DFT results

compound; theory; remark; result
defect-free freestanding 1H-MoS2 monolayer with one C atom on it; HSE06-D3(BJ) on r²SCAN+rVV10 geometries; "r2SCAN+rVV10 missed the one such barrier measured; bonds of the sheet break open; only between two bound sites, not for getting free; a lower state that displaces an atom of the sheet isn't counted; partly strain, at r2SCAN+rVV10's lattice constant"; activation energy for passage through the sheet from the lowest-energy site 1.27 eV
single Mn atom on unsupported pristine trigonal-prismatic (1H) monolayer WSe2 at 6% equibiaxial tensile strain; r²SCAN+rVV10; "not checked against measurements; assumes that the spin changes freely"; through-plane migration barrier across the sheet from the deepest site 1.27 eV
one Sb atom on an ideal, vacancy-free InSe ML membrane (freestanding); rev-vdW-DF2 on r²SCAN+rVV10 geometries; "not checked against measurements; assumes that the spin changes freely"; through-plane migration barrier across the sheet from the deepest site 1.15 eV
GaS monolayer, free-standing, with one top-side S point vacancy and one Zn atom; rev-vdW-DF2 on r²SCAN+rVV10 geometries; "not checked against measurements; a lower state that displaces an atom of the sheet isn't counted"; through-plane migration barrier across the sheet from the deepest site 0.88 eV
single Re atom on freestanding 1T-TiS2 monolayer with two S vacancies at nearest sites on opposite faces; HSE06+rVV10 on r²SCAN+rVV10 geometries; "not checked against measurements; the empty opening is metastable; assumes that the spin changes freely; a lower state that displaces an atom of the sheet isn't counted"; through-plane migration barrier across the sheet from the deepest site 1.47 eV
one Zr atom on a free-standing 1H-MoSe2 monolayer with an Se tetravacancy, two adjacent sites vacant in both the top and bottom faces; HSE06+rVV10 on r²SCAN+rVV10 geometries; "not checked against measurements; leaving the opening costs more; at its deepest site the atom has taken the place of one Mo, which it pushed off"; through-plane migration barrier across the sheet from the deepest site 0.83 eV
Sb adatom on free-standing 1H-MoTe2 monolayer with a Mo monovacancy; rev-vdW-DF2 on r²SCAN+rVV10 geometries; "not checked against measurements; leaving the opening costs more"; through-plane migration barrier across the sheet from the deepest site 2.09 eV
one Mg atom on a free-standing trigonal-prismatic (1H) MoTe2 monolayer lacking one Te atom in the upper face and the Te atom directly beneath it; rev-vdW-DF2 on r²SCAN+rVV10 geometries; "not checked against measurements; may not be converged; assumes that the spin changes freely; leaving the opening costs more; at its deepest site the atom has taken the place of one Mo, which it pushed off"; through-plane migration barrier across the sheet from the deepest site 0.70 eV